[r2SCAN+rVV10] SnCl4/TiN(100) adsorption system with a bare substrate, coverage 0.86 per nm², intact: shortest bond from adsorbate Cl to surface Ti = 2.51 Å, largest change in d(Sn–Cl) from the free to the adsorbed molecule = 0.349 Å
[r2SCAN+rVV10] SiH3Cl/anatase TiO2(101) adsorption system with a bare substrate, coverage 0.86 per nm², intact (remark: at best metastable, as a reacted form is lower in r2SCAN+rVV10): shortest bond from adsorbate Cl to surface Ti = 2.85 Å, largest change in d(Si–Cl) from the free to the adsorbed molecule = 0.028 Å, largest change in d(Si–H) from the free to the adsorbed molecule = -0.005 Å